V_O defect in the interface region of Al2SiO5 on GaN(0001), 2.4 Å into the amorphous Al2SiO5 from interface 1, the Ga face, (0001), of GaN against Al2SiO5, total charge +1, reaction: among the atoms of Si-H-Si, a step that breaks O-Al, O-Si, O-Al and Si-H and forms O-H, Al-O and Si-Si by HISS + transition-state theory with a kT/h prefactor (remark: one path at one site in one model; a more direct path may be much lower; not checked against measurements) -> log10 of the zero-point-corrected forward rate per second (at 125 °C) -25.6, log10 of the zero-point-corrected forward rate per second (at 400 °C) -9.7
normal Si-Si bond in the near-interface region of SiO2 on (001)-oriented Si (model 3), 1.6 Å into the Si from interface 1, total charge 0, reaction: Si-Si + H2S → Si-SH + H-Si by RPBE + transition-state theory with a kT/h prefactor (remark: one path at one site in one model; an end point may not be fully relaxed; more than one step, with one saddle converged; not checked against measurements) -> log10 of the zero-point-corrected forward rate per second (at 125 °C) -12.2, log10 of the zero-point-corrected forward rate per second (at 400 °C) -1.7
Si dangling bond with three Si back-bonds in the near-interface region of Si(001) covered by HfO2, 0.6 Å into the Si from interface 1, the upper (001) face of Si against HfO2, total charge 0, reaction: Si-H + HF → Si-F + H2 by r2SCAN+rVV10 + transition-state theory with a kT/h prefactor (remark: one path at one site in one model; not checked against measurements) -> log10 of the zero-point-corrected forward rate per second (at 125 °C) -1.0, log10 of the zero-point-corrected forward rate per second (at 400 °C) 4.9, log10 of the zero-point-corrected reverse rate per second (at 125 °C) -7.1, log10 of the zero-point-corrected reverse rate per second (at 400 °C) 1.3
O vacancy close to the SiO2/GaN interface for the two polar orientations of GaN, 1.1 Å into the amorphous SiO2 from interface 2, the N face, (000-1), of GaN against SiO2, total charge 0, reaction: Si-Si + a free H atom → Si• + H-Si, or a bridge of H by RPBE + transition-state theory with a kT/h prefactor (remark: one path at one site in one model; not checked against measurements) -> log10 of the zero-point-corrected forward rate per second (at 125 °C) 5.8, log10 of the zero-point-corrected forward rate per second (at 400 °C) 8.9, log10 of the zero-point-corrected reverse rate per second (at 125 °C) -3.8, log10 of the zero-point-corrected reverse rate per second (at 400 °C) 3.3
near-interface O vacancy in the nitrided SiO2/4H-SiC system on the polar (0001) and (000-1) faces, 2.1 Å into the amorphous SiO2 from interface 1, the Si face, (0001), of 4H-SiC against nitrided SiO2, total charge 0, reaction: Si-Si + H2O → Si-OH + H-Si by r2SCAN+rVV10 + transition-state theory with a kT/h prefactor (remark: one path at one site in one model; not checked against measurements) -> log10 of the zero-point-corrected forward rate per second (at 125 °C) 4.5, log10 of the zero-point-corrected forward rate per second (at 400 °C) 8.1, log10 of the zero-point-corrected reverse rate per second (at 125 °C) -19.7, log10 of the zero-point-corrected reverse rate per second (at 400 °C) -6.2
regular Si–N bond in the interfacial region of Si4O5N2 on Si(001), 0.9 Å into the Si from interface 1, total charge 0, reaction: Si-N + H2O → Si-OH + H-N by RPBE + transition-state theory with a kT/h prefactor (remark: one path at one site in one model; an end point may not be fully relaxed; not checked against measurements) -> log10 of the zero-point-corrected forward rate per second (at 125 °C) -38.7, log10 of the zero-point-corrected forward rate per second (at 400 °C) -17.4, log10 of the zero-point-corrected reverse rate per second (at 125 °C) -14.0, log10 of the zero-point-corrected reverse rate per second (at 400 °C) -2.8
missing oxygen atom near the interface of o-HfO2(100) on a-SiO2, 0.7 Å into the orthorhombic HfO2 from interface 1, total charge +2, reaction: H in the O vacancy + H on a nearby anion → the vacancy + H2 by HSE06 + transition-state theory with a kT/h prefactor (remark: one path at one site in one model; not checked against measurements) -> log10 of the zero-point-corrected forward rate per second (at 125 °C) 0.2, log10 of the zero-point-corrected forward rate per second (at 400 °C) 5.6, log10 of the zero-point-corrected reverse rate per second (at 125 °C) 10.7, log10 of the zero-point-corrected reverse rate per second (at 400 °C) 11.8
interfacial Si dangling bond with two Si and one Ge neighbours at SiO2 on Si0.5Ge0.5(001) coherently strained to Si, 0.8 Å into the Si0.5Ge0.5 from interface 2, total charge 0, reaction: Si• + NH3 → Si-NH2 + H by LC-ωPBE + transition-state theory with a kT/h prefactor (remark: one path at one site in one model; the bonds that change differ from those named; the released atom ends up bonded, not free; not checked against measurements) -> log10 of the zero-point-corrected forward rate per second (at 125 °C) -4.4, log10 of the zero-point-corrected forward rate per second (at 400 °C) 2.9, log10 of the zero-point-corrected reverse rate per second (at 125 °C) -0.1, log10 of the zero-point-corrected reverse rate per second (at 400 °C) 5.4
a Ga dangling bond (backed by three N) near the interface of SiO2 on the polar faces of Al0.25Ga0.75N, 0.6 Å into the Al0.25Ga0.75N from interface 1, the metal face, (0001), of Al0.25Ga0.75N against SiO2, total charge 0, reaction: among the atoms of Ga-H + H2O, a step that breaks Ga-H, Ga-O and O-H and forms Al-O, Ga-O and H-H by HSE06 + transition-state theory with a kT/h prefactor (remark: one path at one site in one model; a more direct path may be much lower; may include a change elsewhere in the stack; not checked against measurements) -> log10 of the zero-point-corrected forward rate per second (at 125 °C) -2.0, log10 of the zero-point-corrected forward rate per second (at 400 °C) 4.3, log10 of the zero-point-corrected reverse rate per second (at 125 °C) 9.9, log10 of the zero-point-corrected reverse rate per second (at 400 °C) 11.4
vacant O site near the amorphous SiO2/monolayer MoS2 interface, 3.2 Å into the amorphous SiO2 from interface 1, total charge 0, reaction: Si-Si + H2O → Si-OH + H-Si by HSE06+D3(BJ) + transition-state theory with a kT/h prefactor (remark: one path at one site in one model; an end point may not be fully relaxed; may include a change elsewhere in the stack; the reactants have a lower arrangement; not checked against measurements) -> log10 of the zero-point-corrected forward rate per second (at 125 °C) 0.0, log10 of the zero-point-corrected forward rate per second (at 400 °C) 5.5
a regular Si-O bond near the interface of nitrided SiO2 on Si0.75Ge0.25(110) strained to Si, 0.0 Å into the amorphous SiO2 from interface 1, total charge 0, reaction: among the atoms of Si-O + H2, a step that breaks H-H and forms Si-H and O-H by HISS + transition-state theory with a kT/h prefactor (remark: one path at one site in one model; a more direct path may be much lower; not checked against measurements) -> log10 of the zero-point-corrected forward rate per second (at 125 °C) -10.9, log10 of the zero-point-corrected forward rate per second (at 400 °C) -1.0, log10 of the zero-point-corrected reverse rate per second (at 125 °C) 5.8, log10 of the zero-point-corrected reverse rate per second (at 400 °C) 8.9
Si dangling bond with three Si back-bonds in the near-interface region of Si(001) covered by Al2O3, 0.5 Å into the Si from interface 2, the lower (001) face of Si against Al2O3, total charge 0, reaction: Si-H + HF → Si-F + H2 by HISS + transition-state theory with a kT/h prefactor (remark: one path at one site in one model; not checked against measurements) -> log10 of the zero-point-corrected forward rate per second (at 125 °C) -5.1, log10 of the zero-point-corrected forward rate per second (at 400 °C) 2.5, log10 of the zero-point-corrected reverse rate per second (at 125 °C) -13.1, log10 of the zero-point-corrected reverse rate per second (at 400 °C) -2.3
an As dangling bond (backed by one As, one Ga and one In) near the interface of Al2O3 on As-terminated In0.5Ga0.5As(001), 1.4 Å into the In0.5Ga0.5As from interface 2, the lower As-terminated (001) face of In0.5Ga0.5As against Al2O3, total charge 0, reaction: among the atoms of As-H + HF, a step that breaks As-H, As-H and Al-F and forms As-F and H-H by r2SCAN+rVV10 + transition-state theory with a kT/h prefactor (remark: one path at one site in one model; a more direct path may be much lower; more than one step, with one saddle converged; not checked against measurements) -> log10 of the zero-point-corrected forward rate per second (at 125 °C) -13.6, log10 of the zero-point-corrected forward rate per second (at 400 °C) -2.5
regular network Si-O bond near the interface of a-SiO2 with an a-Y2O3 overlayer, 0.7 Å into the amorphous SiO2 from interface 1, total charge 0, reaction: among the atoms of Si-O + a free H atom, a step that breaks Y-O, Y-O and Si-O and forms Y-O, Y-O, Y-O and O-H by r2SCAN + transition-state theory with a kT/h prefactor (remark: one path at one site in one model; a more direct path may be much lower; an end point may not be fully relaxed; may include a change elsewhere in the stack; not checked against measurements) -> log10 of the zero-point-corrected forward rate per second (at 125 °C) -0.2, log10 of the zero-point-corrected forward rate per second (at 400 °C) 5.4, log10 of the zero-point-corrected reverse rate per second (at 125 °C) -3.6, log10 of the zero-point-corrected reverse rate per second (at 400 °C) 3.4
dangling bond on an In atom bonded to two P and one O, close to the interface of In-terminated InP(001) with Al2O3, 0.4 Å into the InP from interface 2, the lower cation-terminated (001) face of InP against Al2O3, total charge 0, reaction: In-H + H2O → In-OH + H2 by HSE06 + transition-state theory with a kT/h prefactor (remark: one path at one site in one model; an end point may not be fully relaxed; not checked against measurements) -> log10 of the zero-point-corrected forward rate per second (at 125 °C) 3.2, log10 of the zero-point-corrected forward rate per second (at 400 °C) 7.4, log10 of the zero-point-corrected reverse rate per second (at 125 °C) -2.3, log10 of the zero-point-corrected reverse rate per second (at 400 °C) 4.1
vacant O site near the amorphous HfO2/monolayer MoS2 interface, 3.1 Å into the amorphous HfO2 from interface 1, total charge +2, reaction: among the atoms of H in the O vacancy + H on a nearby anion, a step that breaks O-H and forms Hf-H, O-H and O-H by HSE06+D3(BJ) + transition-state theory with a kT/h prefactor (remark: one path at one site in one model; a more direct path may be much lower; not checked against measurements) -> log10 of the zero-point-corrected forward rate per second (at 125 °C) -7.8, log10 of the zero-point-corrected forward rate per second (at 400 °C) 0.9, log10 of the zero-point-corrected reverse rate per second (at 125 °C) -4.5, log10 of the zero-point-corrected reverse rate per second (at 400 °C) 2.8
intact Si–Si bond near the interface between SiO2 and relaxed Si0.25Ge0.75(001), 0.7 Å into the Si0.25Ge0.75 from interface 2, total charge 0, reaction: Si-Si + HF → Si-F + H-Si by r2SCAN + transition-state theory with a kT/h prefactor (remark: one path at one site in one model; an end point may not be fully relaxed; not checked against measurements) -> log10 of the zero-point-corrected forward rate per second (at 125 °C) -5.7, log10 of the zero-point-corrected forward rate per second (at 400 °C) 2.1, log10 of the zero-point-corrected reverse rate per second (at 125 °C) -8.2, log10 of the zero-point-corrected reverse rate per second (at 400 °C) 0.6
regular Hf-O bond near the interface of HfO2-covered GaN(0001), 1.4 Å into the amorphous HfO2 from interface 1, the Ga face, (0001), of GaN against HfO2, total charge 0, reaction: among the atoms of Hf-O + H2, a step that breaks H-H and forms O-H, Hf-H and Hf-H by RPBE + transition-state theory with a kT/h prefactor (remark: one path at one site in one model; a more direct path may be much lower; not checked against measurements) -> log10 of the zero-point-corrected forward rate per second (at 125 °C) 2.0, log10 of the zero-point-corrected forward rate per second (at 400 °C) 6.7, log10 of the zero-point-corrected reverse rate per second (at 125 °C) 1.7, log10 of the zero-point-corrected reverse rate per second (at 400 °C) 6.5
a Si dangling bond (backed by three N) near the interface of Si3N4 on the polar faces of Al0.25Ga0.75N, 1.0 Å into the amorphous Si3N4 from interface 2, the N face, (000-1), of Al0.25Ga0.75N against Si3N4, total charge 0, reaction: Si-H + H′2 → Si-H′ + HH′ by r2SCAN+rVV10 + transition-state theory with a kT/h prefactor (remark: one path at one site in one model; not checked against measurements) -> log10 of the zero-point-corrected forward rate per second (at 125 °C) -8.0, log10 of the zero-point-corrected forward rate per second (at 400 °C) 0.8, log10 of the zero-point-corrected reverse rate per second (at 125 °C) -17.4, log10 of the zero-point-corrected reverse rate per second (at 400 °C) -4.8
dangling bond on an As atom bonded to two Ga and one Al, close to the interface of As-terminated GaAs(001) with Al2O3, 1.0 Å into the GaAs from interface 2, the lower As-terminated (001) face of GaAs against Al2O3, total charge 0, reaction: As-H + H2O → As-OH + H2 by HSE06 + transition-state theory with a kT/h prefactor (remark: one path at one site in one model; more than one step, with one saddle converged; not checked against measurements) -> log10 of the zero-point-corrected forward rate per second (at 125 °C) -20.8, log10 of the zero-point-corrected forward rate per second (at 400 °C) -6.8, log10 of the zero-point-corrected reverse rate per second (at 125 °C) -23.4, log10 of the zero-point-corrected reverse rate per second (at 400 °C) -8.3
Si dangling bond with three Si back-bonds in the near-interface region of Si(001) covered by HfSiO4, 0.6 Å into the Si from interface 1, the upper (001) face of Si against HfSiO4, total charge 0, reaction: Si-H + HCl → Si-Cl + H2 by RPBE + transition-state theory with a kT/h prefactor (remark: one path at one site in one model; not checked against measurements) -> log10 of the zero-point-corrected forward rate per second (at 125 °C) 9.6, log10 of the zero-point-corrected forward rate per second (at 400 °C) 11.2, log10 of the zero-point-corrected reverse rate per second (at 125 °C) -1.9, log10 of the zero-point-corrected reverse rate per second (at 400 °C) 4.4
an O vacancy near the interface of amorphous La2O3 on amorphous SiO2, 1.2 Å into the amorphous SiO2 from interface 1, total charge 0, reaction: Si-Si + H2O → Si-OH + H-Si by r2SCAN + transition-state theory with a kT/h prefactor (remark: one path at one site in one model; a route with other bond changes is lower; the reactants have a lower arrangement; not checked against measurements) -> log10 of the zero-point-corrected forward rate per second (at 125 °C) -5.6, log10 of the zero-point-corrected forward rate per second (at 400 °C) 2.2
near-interface Ge dangling-bond defect backed by one Ge and two O in GeO2 on Ge(001) (model 2), 1.1 Å into the amorphous GeO2 from interface 1, total charge 0, reaction: Ge-H + HF → Ge-F + H2 by HISS + transition-state theory with a kT/h prefactor (remark: one path at one site in one model; not checked against measurements) -> log10 of the zero-point-corrected forward rate per second (at 125 °C) -8.4, log10 of the zero-point-corrected forward rate per second (at 400 °C) 0.5, log10 of the zero-point-corrected reverse rate per second (at 125 °C) -4.3, log10 of the zero-point-corrected reverse rate per second (at 400 °C) 3.0
O dangling bond with a single Hf back neighbor near the interface of an amorphous HfO2 film on monolayer WS2, 1.4 Å into the amorphous HfO2 from interface 1, total charge 0, reaction: O-H → bare O + H on a nearby anion by HSE06+D3(BJ) + transition-state theory with a kT/h prefactor (remark: one path at one site in one model; not checked against measurements) -> log10 of the zero-point-corrected forward rate per second (at 125 °C) 3.9, log10 of the zero-point-corrected forward rate per second (at 400 °C) 7.8
missing oxygen atom near the interface of o-Hf0.5Zr0.5O2(100) on a-Al2O3, 0.8 Å into the orthorhombic Hf0.5Zr0.5O2 from interface 1, total charge +1, reaction: H in the O vacancy → the vacancy + H on a nearby anion by HISS + transition-state theory with a kT/h prefactor (remark: one path at one site in one model; a higher saddle may be missing; not checked against measurements) -> log10 of the zero-point-corrected forward rate per second (at 125 °C) -37.4, log10 of the zero-point-corrected forward rate per second (at 400 °C) -16.6
a regular O atom near the interface of amorphous SiO2 on rutile SnO2(101), 0.3 Å into the rutile SnO2 from interface 1, total charge +1, reaction: O-H → H on another O, sought towards the channel's middle by HISS + transition-state theory with a kT/h prefactor (remark: one path at one site in one model; the reactants have a lower arrangement; not checked against measurements) -> log10 of the zero-point-corrected forward rate per second (at 125 °C) 9.2, log10 of the zero-point-corrected forward rate per second (at 400 °C) 11.0